DFT results

Task: estimate the DFT (r2SCAN) result for Ca2InN in Cmcm.
Answer: r2SCAN resistivity of a square wire of width 8 nm at room temperature 81.7 uOhm cm

Q: What does r²SCAN, for the best-conducting or the mean polarisation give for Li4NbO4 in I4/m?
A: The ħω at interband Im ε = 1 (best-conducting or mean polarization) is 8.40 eV and the lowest plasmon excitation energy (polarization-averaged or polarized along the best-conducting direction) is 3.40 eV.